DFT results

crystal, symmetry, theory, one-third of the trace of the high-frequency dielectric tensor, direction-averaged n(0), Δn (n_e − n_o), expt.
TlI, F-43m, PBE, 3.435, 1.853, 0.000, "TlI (Cmcm): electronic permittivity = 7.7 (square of refractive index, labelled sodium D line); TlI (β): refractive index = 2.78 (at 750 nm)"